{"compound": "non-crystalline InGaZnO4 formed by cooling at 270 kelvin per picosecond", "system": "In atom (neighbours O at 2.06, 2.10, 2.12, 2.14 and 2.21 Å; nearest metal Ga at 3.08 Å; 5.08 Å from the defect) at an O vacancy (charge +1; the missing O was bonded to 1 In, 1 Ga and 2 Zn; nearest metals Ga at 1.7 Å, In at 2.4 Å, Zn at 2.4 Å, Zn at 2.9 Å and Zn at 3.4 Å)", "method": "DFT-r2SCAN", "remark": "a learned potential made the glass; the structure isn't a minimum in HSE06; this form is never the stable one in HSE06", "net s spin on the atom (in its PAW sphere) [electrons]": 0.002, "net p spin on the atom (in its PAW sphere) [electrons]": 0.001, "net d spin on the atom (in its PAW sphere) [electrons]": 0.001}